According to r2SCAN+rVV10, a Ni_i center in cubic ordered In0.75Al0.25As (No. 215) (ordered phase of the alloy) has a distance from the Ni atom to its nearest neighbour, As (charge +1) of 2.37 Å.